Simulation summary

formula & space group & system & theory & surface energy [J/m²] \\
\hline
Ti6AlSb & Pm-3 & (111) surface & DFT (PBEsol) & 1.9 \\